harmonic transition-state theory on rev-vdW-DF2 run on splitting of Mo(PF3)4* into co-products Mo(PF3)3* and PF3* on the (110) face of molybdenum (remark: this method missed its lab check on barriers; an earlier saddle may be higher) finished: log10 of the rate constant of the forward reaction in s⁻¹ at 200 °C = 8.7, log10 of the rate constant of the forward reaction in s⁻¹ at 300 °C = 9.3, log10 of the rate constant of the forward reaction in s⁻¹ at 400 °C = 9.8, log10 of the reverse reaction rate per site in s⁻¹ at unit coverages and 300 °C = 2.3
harmonic transition-state theory on r2SCAN+rVV10//rev-vdW-DF2 run on H-transfer step from adsorbed CH3NC(CH3)O to the Ru(10-15) surface, CH3NC(CH3)O* → CH3C(O)NCH2* + H* (remark: the same calculation in rev-vdW-DF2 missed its lab check on barriers) finished: log10 of the rate constant of the forward reaction in s⁻¹ at 200 °C = 6.0, log10 of the rate constant of the forward reaction in s⁻¹ at 300 °C = 7.2, log10 of the rate constant of the forward reaction in s⁻¹ at 400 °C = 8.0, log10 of the reverse reaction rate per site in s⁻¹ at unit coverages and 300 °C = 5.4
harmonic transition-state theory on rev-vdW-DF2 run on H-transfer step from adsorbed CH3O to the Co(0001) surface, CH3O* → HCHO* + H* (remark: this method missed its lab check on barriers) finished: log10 of the rate constant of the forward reaction in s⁻¹ at 200 °C = 4.8, log10 of the rate constant of the forward reaction in s⁻¹ at 300 °C = 6.2, log10 of the rate constant of the forward reaction in s⁻¹ at 400 °C = 7.2, log10 of the reverse reaction rate per site in s⁻¹ at unit coverages and 300 °C = 8.2
harmonic transition-state theory on r2SCAN+rVV10//rev-vdW-DF2 run on dissociation of adsorbed Ni(PF3)2 into adsorbed Ni(PF3) and PF3 on the Si-terminated NiSi2(111) surface (remark: the same calculation in rev-vdW-DF2 missed its lab check on barriers) finished: log10 of the rate constant of the forward reaction in s⁻¹ at 200 °C = 2.7, log10 of the rate constant of the forward reaction in s⁻¹ at 300 °C = 4.4, log10 of the rate constant of the forward reaction in s⁻¹ at 400 °C = 5.6, log10 of the reverse reaction rate per site in s⁻¹ at unit coverages and 300 °C = 4.2
harmonic transition-state theory on RPBE//rev-vdW-DF2 run on the reaction BO* → B* + O* on Al/Ni-terminated NiAl(110) (remark: the barrier may be too low, as DFT didn't follow the whole path) finished: log10 of the rate constant of the forward reaction in s⁻¹ at 200 °C = -4.9, log10 of the rate constant of the forward reaction in s⁻¹ at 300 °C = -1.9, log10 of the rate constant of the forward reaction in s⁻¹ at 400 °C = 0.2, log10 of the reverse reaction rate per site in s⁻¹ at unit coverages and 300 °C = 6.6
harmonic transition-state theory on r2SCAN+rVV10//rev-vdW-DF2 run on *HCOOH → *CHOH + *O on CO*-precovered Rh(111), 9.9 CO* nm⁻², 1.01 nm² cell (remark: the same calculation in rev-vdW-DF2 missed its lab check on clean surfaces' barriers; the barrier may be too high, as the path starts above the reactants' lowest state; the slab's lower magnetic state isn't used) finished: log10 of the rate constant of the forward reaction in s⁻¹ at 200 °C = -9.2, log10 of the rate constant of the forward reaction in s⁻¹ at 300 °C = -5.6, log10 of the rate constant of the forward reaction in s⁻¹ at 400 °C = -3.1, log10 of the reverse reaction rate per site in s⁻¹ at unit coverages and 300 °C = 3.1, base-10 logarithm of the reaction probability per incident gas molecule at 300 °C, if not blocked by the layer = -12.7
harmonic transition-state theory on r2SCAN+rVV10//rev-vdW-DF2 run on cyclo[CH(O)CHCH2CH2CHCH]_ad + O_ad → cyclo[CH(O)CHCH2CHCHCH]_ad + OH_ad on the (211) surface of Ir (remark: the same calculation in rev-vdW-DF2 missed its lab check on barriers) finished: log10 of the site-normalized forward rate constant in s⁻¹ at unit coverages, 200 °C = -0.1, log10 of the site-normalized forward rate constant in s⁻¹ at unit coverages, 300 °C = 2.1, log10 of the site-normalized forward rate constant in s⁻¹ at unit coverages, 400 °C = 3.7, log10 of the reverse reaction rate per site in s⁻¹ at unit coverages and 300 °C = -3.0